DFT results

Within PBEsol, the (001) monoclinic Zr2Ni7 surface (C2/m) (film thickness 17.9 Å) is found to have an electronic DOS in a window of about ±0.2 eV centered on the Fermi energy of 1.014 states/eV per atom.
Within PBEsol, Mn substituting for W in hexagonal WO3 (P6/mmm) (11.1% Mn) (remark: doubtful: the moment doesn't fit the electron count, so bands are partly filled on this k-mesh) is found to have a total spin moment ms of the cell of 2.78 Bohr magnetons and a maximum site-projected spin moment of 1.571 Bohr magnetons.
Within r2SCAN, Mg3TiTa3N8 (R-3m) is found to have a length of lattice vector a of 6.097 Å and a c lattice constant of 15.23 Å.
monoclinic Hf2N2O (P2_1/m) was studied in HSE06, where its theoretical direct band gap equals 2.850 eV.
Within BEEF-vdW, Y_Hf (6-fold site) in monoclinic Hf3Co4Ge2Si2 (C2/m) (1 out of 9) is found to have an electronic DOS in a window of about ±0.4 eV centered on the Fermi energy of 0.658 states/eV per atom.
Within r2SCAN, the (11-20) rhombohedral La2Sc3 surface (R-3m) (film thickness 3.4 Å) is found to have an electronic DOS in a window of about ±0.2 eV centered on the Fermi energy of 2.716 states/eV per atom.
Mg2Pt9Sb (P4/mmm) was studied in r²SCAN+SOC, where its electronic DOS in a window of about ±0.4 eV centered on the Fermi energy equals 0.589 states/eV per atom.
Within PBEsol, the (001) surface of YbBr2 (Pbcn) (10.8 Å film) is found to have an E_vac − E_VBM of 3.56 eV.
the (100) tetragonal BaCuBiAs surface (P4/nmm) (film thickness 6.5 Å) was studied in PBEsol, where its theoretical energy band gap equals 0.00 eV.
the (110) tetragonal Ti2NbPd surface (P4/mmm) (film thickness 4.5 Å) was studied in SOGGA, where its electronic DOS in a window of about ±0.2 eV centered on the Fermi energy equals 1.770 states/eV per atom.
Within PET-OMAD-S (machine-learned potential), orthorhombic ScHf2Al3 (Imma) is found to have a K0 of 96 GPa.
orthorhombic CrAl (Imma) was studied in PBEsol, where its formation energy equals -0.08 eV/atom.
the (10-10) C14 Laves phase UNi2 surface (film thickness 4.2 Å) was studied in r2SCAN, where its net magnetization equals 0.86 Bohr magnetons per atom.
Sc2V2O7 (C2/m) was studied in PBEsol, where its net magnetization equals 0.18 Bohr magnetons per atom.
the (100) tetragonal Cs2PtHgBr6 surface (I4/mmm) (film thickness 11.7 Å) was studied in HSE06, where its theoretical energy band gap equals 2.14 eV.
Within AK13, orthorhombic MgBe5NiO8 (Immm) is found to have a harmonic average of the effective mass of holes over crystal directions of 1.308 m_0.